Computed values

With LDA, we obtain for Mg3SnSe4 (Pm-3m) (remark: doubtful: it includes the strain energy of another functional's geometry) an energy of mixing from SnSe and MgSe in the Fm-3m structure of 69.83 meV/atom.